hexagonal B<sub>2</sub>Ti, Al at infinite dilution
functional: r2SCAN
remark: it replaces Ti
heat of solution at saturation: 0.28 eV
change of volume: -0.7 Å³ per solute atom
strongest binding with a neighbouring vacancy: 0.10 eV

intermetallic Zr<sub>2</sub>Ga<sub>3</sub> [#43], Fe at infinite dilution
functional: r2SCAN
remark: it replaces Ga
heat of solution at saturation: 0.56 eV
change of volume: -1.7 Å³ per solute atom
solute moment: 2.8 μB